Calculated properties

fcc Al bicrystal with substitutional Ga at its Σ5 (210)[001] symmetric tilt boundary, one Ga atom per 0.18 nm² of GB area, tension normal to the GB at 0 K, lateral lattice parameters fixed, 32-site bicrystal, minimum width 4.0 Å, GB spacing 15 Å, strain relative to the length of the clean bicrystal by r²SCAN -> distance between the Al-Al neighbours that the load stretches most (at 0% strain) 3.07 Å, largest void radius r_void to the nearest atomic center at ε = 0% 2.3 Å